DFT results

Formula  Symmetry  Functional  Remark  Magnetic moment per atom [μ_B/atom]
CaBeSi2Sb4  I-4  r²SCAN  -  0.00
Ga4SnSb2Se  I-42m  optB86b-vdW  -  0.00
CaAl2O4  P21  r²SCAN  -  0.00
orthorhombic Cd2 Se3 Zn1  Cmc2$_1$  r²SCAN  -  0.00
tetragonal Al1 Ca2 Zn7  P-4m2  r²SCAN  -  0.00
tetragonal Ba3 Cr1 O5  I4/mcm  r²SCAN  -  0.00
CaRhGa6  P4/mmm  r²SCAN  -  0.00
Ba4Ir3O10  Cmce  r²SCAN  the magnetic order is undecided  0.06
tetragonal S4 Sn1 Zn2  I-42m  r²SCAN+rVV10  -  0.00
monoclinic Bi1 K1 O2  C2/c  r²SCAN  -  0.00
hexagonal Cd3 Pt2 Tb3  P-62m  r²SCAN  4f moments left out  0.00
BaS2  C2/c  r²SCANh  -  0.00